DFT results

1. Mo2O8Sn (P-31c): HSE06 calculated minimum vertical gap between the valence and conduction bands 5.10 eV, calculated band gap with SOC 5.06 eV
2. OsBeSi (Pnma), (100) surface: r2SCAN workfunction 4.7 eV
3. Be2Br4S2Si (Fdd2): r2SCAN magnetic moment per atom 0.0 μ_B/atom
4. La4MgNi (F-43m), (331) surface, no spin: r2SCAN surface energy γ 0.9 J/m²
5. AgAu3O8Sc4 (R-3m), (11-20) surface plane: r2SCAN surface energy γ 1.1 J/m²
6. KSbTe2Zr2 (P-3m1): r2SCAN+rVV10 average volume per atom 29 Å³/atom
7. AcInPd (Pnma): r2SCAN average volume per atom 26 Å³/atom
8. Al2NTi6 (I4/mmm), isolated Cu impurity: r2SCAN solution energy of Cu relative to its pure element 0.21 eV, copper solution energy E_sol at saturation 0.49 eV, Cu-induced volume change per dopant atom -2.0 Å³, change in heat of solution ΔH_sol on going from the elemental reference to saturation 0.27 eV
9. CrGa2Se4 (P-3m1): r2SCAN+rVV10 average volume per atom 24 Å³/atom
10. GaHoO3 (Pnma): r2SCAN ρ 8.66 g/cm³, signed distance to the hull of all other phases (positive above) 27 meV/atom
11. Br6Hg7P4Sn (P213): r2SCAN+rVV10 magnetic moment per atom 0.0 μ_B/atom
12. InGaSeS2 (R-3m), (0001) surface: HSE06, as a correction to r2SCAN+rVV10 (remark: about 1.8 eV more on a face of like energy) HSE06 E_vac − E_VBM at the most stable surface 5.72 eV, E_vac − E_C (HSE06) 3.68 eV